Calculated properties

r2SCAN gives amorphous SiO2/largely crystalline HfO2 with an oxide layer of 75% Dy and 25% Zr (remark: a learned potential made the glass) a Vth shift of -0.361 V, a Δt (thickness added to the stack) of 2.553 Å and a ΔE per cation vs. crystalline oxide of -0.005 eV.

r2SCAN gives a-SiO2/largely crystalline HfO2 with a mixed LuO_x–MgO_x layer (50% Lu, 50% Mg) (remark: a learned potential made the glass) a Vth shift of -0.289 V, a Δt (thickness added to the stack) of 1.991 Å and a ΔE per cation vs. crystalline oxide of 0.167 eV.

r2SCAN gives amorphous SiO2/largely crystalline HfO2 with an oxide layer of 75% Ta and 25% Gd (remark: a learned potential made the glass) a Vth shift of -0.200 V, a Δt (thickness added to the stack) of 3.155 Å and a ΔE per cation vs. crystalline oxide of 0.027 eV.

r2SCAN gives a-SiO2/largely crystalline HfO2 with a mixed GaO_x–AlO_x layer (75% Ga, 25% Al) (remark: a learned potential made the glass) a Vth shift of 0.098 V, a Δt (thickness added to the stack) of 2.044 Å and a ΔE per cation vs. crystalline oxide of 0.319 eV.